Computed values

Q: What does GFN1-xTB (tight binding) give for GaAl2P3 (P3m1) (at 4 GPa)?
A: The average volume per atom is 20.7 Å3/atom.

Task: estimate the HSE12s+SOC result for NbSi₂Ti₂ (P4/mbm).
Answer: calculated band-gap energy 0.00 eV

Q: What does r2SCAN give for Ti6In2N (P4/mmm)?
A: The average volume per atom is 16.1 Å3/atom.

Q: What does PBEsol give for CdCsNaS₂ (P3m1) (remark: doubtful)?
A: The harmonic mean of the directional hole effective masses is 0.845 m_e.

Task: estimate the PBEsol result for ordered Cd₀.₅Hg₀.₅S₀.₇₅Te₀.₂₅ (Pc).
Answer: polycrystalline shear wave velocity 1.535 km s⁻¹ and Debye temperature (elastic) 171.6 K

Task: estimate the LDA result for NScZr₂ (Cmmm).
Answer: ΔHf -1.12 eV/atom

Task: estimate the SCAN+rVV10 result for CuO₄Sr₂ (I4/mmm) (under 16 GPa pressure).
Answer: average volume per atom 11.7 Å3/atom

Q: What does r2SCAN give for GeTe2 (Fdd2) (+1.5% biaxial strain in the (001) plane)?
A: The E_strain is 1.783 meV atom⁻¹ and the average in-plane stress (tensile positive) is 0.483 GPa.

Task: estimate the PBEsol result for Mg3Zn2Se2Te3 (R3m) (+3% biaxial strain in the (10-10) plane).
Answer: average volume per atom 29.3 Å3/atom

Task: estimate the HSE06 result for Sr2AlNbO6 (Fm-3m).
Answer: calculated minimum direct band gap 4.514 eV

Task: estimate the PBEsol result for ZrCoSi2 (R-3m).
Answer: softest optical mode frequency at q = 0 (negative if unstable) 190.5 cm^-1, basal-plane resistivity due to electron-phonon scattering at 300 K 17.70 micro-ohm cm, ρc (phonon-limited, 300 K) 34.72 micro-ohm cm, e-ph coupling constant 0.379 and electron mean free path at 300 K 5.524 nm

Task: estimate the r2SCAN result for Co₃Ga (I4/mmm).
Answer: density of states within about 0.4 eV of the Fermi energy 0.796 states/eV per atom, spin polarisation in the vicinity of the Fermi level -62.54 %, max. Γ phonon freq. (computed cell) 278.4 cm^-1 and maximum spin magnetic moment on a single atom 2.099 Bohr magnetons

Task: estimate the rSCAN result for BCaN₃Sr₂ (P4/mmm).
Answer: average volume per atom 16.5 Å3/atom

Q: What does r2SCAN-L give for Ni₂Si₂Ti (I4/mmm) (under 10 GPa pressure)?
A: The density of states within about 0.2 eV of the Fermi energy is 0.731 states/eV per atom.

Q: What does LDA give for As₄CuZr₂ (P-4m2)?
A: The K0 is 126 GPa.

Q: What does PBEsol+DMFT give for ordered SrNiRuSi₁.₅Ge₀.₅ (C2) ((001) biaxial strain, ε = +1.5%)?
A: The calculated band-gap energy is 0.00 eV.